DFT results

Q: What does HSE06 on r²SCAN geometries give for a Zn atom (bonded to 4 O; 2.90 Å from the defect) at interstitial H (charge +1; as a hydroxyl; nearest metals Zn at 2.4 Å, In at 2.7 Å, In at 2.9 Å, Zn at 2.9 Å and In at 2.9 Å) in amorphous InGaZnO4 (a-InGaZnO4) (remark: such values missed their lab check; a learned potential made the glass; includes a lasting rearrangement of the glass)?
A: The quadrupole coupling C_Q of ⁶⁷Zn is 13.0 MHz.